Crystal & Space group & Theory & Average bond length from Sn to its 3 closest atoms [Å] \\
\hline
Sn4SSeTe2 & Pm & rev-vdW-DF2 & 2.874 \\